4H-SiC [P63mc], Co on Si's site, 4H polytype, charge -2, spin 3/2, on the hexagonal site of Si, about C3v symmetry
functional: HSE
total carbon spin population: 0.32 electrons
total cobalt spin population: 2.50 electrons
total silicon spin population: 0.18 electrons